| Formula | Space group | Case | Method | Remark | Result |
|---|---|---|---|---|---|
| MoOI3 adsorbed on Mo(110) precovered with 14.3 Si per nm² | - | 1.12 nm² cell | optB88-vdW//rev-vdW-DF2 | the same calculation in rev-vdW-DF2 missed its lab check on clean surfaces | surface binding energy of the adsorbate, E_b (negative if bound) -3.09 eV |
| H-covered Si(001)-2×1, strained by +1.5% in its plane | - | reaction PH3(g) + H* → PH2* + H2(g) (exchange with a surface group; the two bonds swap partners) at a surface Si atom, 2.44 nm² supercell | rev-vdW-DF2//r2SCAN+rVV10 | not checked against measurements | ΔE_ads before reaction (negative if bound) -0.23 eV; energy change on going from the separated reactants to the separated products -0.30 eV; ΔE_rxn from the separated reactants to the adsorbed products, prior to desorption -0.35 eV; E_des of the gaseous product 0.04 eV |
| a-Al₂O₃ slab with 7.2 surface OH per nm² | - | HfCl4 adsorbed on a full inhibitor layer of acetic acid (bound by AcOH + OH* → C2H3O2* + H2O; 5.4 per nm²), less one molecule per cell,, A = 1.11 nm², P = 10 Pa | transition-state theory on ωB97M-V//r2SCAN+rVV10 | not checked against measurements; one patch of a glass that a learned potential made; the reference layer relaxed to a lower form; the slab has a lower form; with estimated vibrations | log10 θ_mol,eq (fractional, non-reactive) at 250 °C 0.0 |
| InGaZnO4 | P2/m | Li on Zn's site next to Si on Ga's site, with its cations ordered, in its lowest form at each charge | HSEsol | not checked against measurements | algebraically smallest eigenvalue of P_ij, the elastic dipole tensor, in the 0 charge state (positive if the crystal expands) -9.5 eV; intermediate principal elastic dipole component, charge 0 (sign convention: positive = expansive) -6.0 eV; elastic dipole tensor, max. principal value (q = 0, > 0 for expansion) -3.4 eV |
| bare bixbyite Y₂O₃(111) surface | - | 1.94 nm² supercell | r2SCAN+rVV10 | - | energy of the slab's highest occupied electronic state, with the vacuum level at zero -5.70 eV; LUMO energy of the slab with respect to the vacuum level -2.19 eV |
| the reaction CFO* → CF* + O* on Rh(111) | - | - | RPBE//rev-vdW-DF2 | not checked against measurements | reaction energy with each species adsorbed separately -0.08 eV |
| methylated amorphous SiO₂ with 2.8 × 10¹⁴ Si-CH₃/cm² and 1.4 × 10¹⁴ OH/cm² (SiOCH model) | - | reaction C5HF6O2* + H2 → Hhfac + H* at a full inhibitor layer of hexafluoroacetylacetone (enol) (bound by Hhfac + OH* → C5HO2F6* + H2O; 0.7 per nm²), surface cell area 1.45 nm² | optB88-vdW//r2SCAN+rVV10 | r2SCAN+rVV10 missed its lab check on layers' densities and losses; one patch of a glass that a learned potential made; the slab may have a lower form | activation energy E_a referenced to the adsorbed state 1.69 eV; transition-state energy relative to the separated reactants 1.62 eV; ΔE_rxn (separated reactants → adsorbed products) 0.28 eV; ΔE_r for non-interacting reactants going to non-interacting products 1.09 eV; product desorption energy 0.80 eV |
| bare Ru(0001) | - | O atom (in C6H5CoO; bonded to C, and to Ru of the surface) of reacted CoCp(CO)2 (split into C6H5CoO (on Ru) and CO (on Ru)), coverage 0.99 per nm² | r2SCAN ΔSCF on r2SCAN+rVV10 geometries | not checked against measurements; other products may be lower | core-level O 1s binding-energy shift (relative to O bonded to C in gaseous CoCp(CO)2, after adding the adsorbate-free surface's work function) -3.11 eV; initial-state part of the O 1s shift (relative to O bonded to C in gaseous CoCp(CO)2, after adding the adsorbate-free surface's work function) 0.09 eV; final-state (screening) part of the O 1s shift (relative to O bonded to C in gaseous CoCp(CO)2, after adding the adsorbate-free surface's work function) -3.20 eV |
| gallium mononitride | - | pair made of a fluorine-on-nitrogen substitution and a fluorine-on-nitrogen substitution, lowest formation energy configuration for each q | DD-r2SCAN | the pair may not be bound; not checked against measurements | ΔV_rel (q = +4, E_F = E_V) 15.4 Å^3; trace of the relaxation volume tensor for q = +4, E_F at the CBM 39.5 Å^3; strain derivative of the defect formation energy, dE_f/dε, for biaxial tension in the (001) plane, q = +4, E_F at the VBM -447 meV/%; dE_f/dε for uniaxial stress ∥ [100] (ε > 0 in tension, q = +4, E_F = E_VBM, min. over orientations) -162 meV/%; upper limit over orientations of the formation energy vs. tensile strain slope, uniaxial stress along [100], charge +4, Fermi energy at the valence band edge -145 meV/% |
| amorphous HfO2 with 6.7 OH per nm² | - | reaction [C2H5O]* + HfI4 → I* + [C2H5O]HfI3 at a full inhibitor layer of ethanol (bound by EtOH + OH* → C2H5O* + H2O; 5.9 per nm²), less one molecule per cell,, 1.19 nm² cell | ωB97M-V//r2SCAN+rVV10 | not checked against measurements; one patch of a glass that a learned potential made | ΔE_r for non-interacting reactants going to non-interacting products -0.63 eV |
| V_O in amorphous In-Ga-Zn-O (In:Ga:Zn = 3:1:1 at. ratio) | - | - | r2SCAN | a learned potential made the glass; not checked against measurements | standard deviation over samples of the long-range migration barrier from the deepest site, charge +2 0.31 eV |
| wurtzite GaN with Li on 12.5% of the cation sites and Nb on 12.5% of the cation sites | - | stress-free, one quasi-random Ga36Li6Nb6N48 cell, lowest unconstrained path found for polarization reversal in 48 formula units | r2SCAN+rVV10 | not checked against measurements; the saddle is unconfirmed | ferroelectric switching barrier 68.1 meV per formula unit |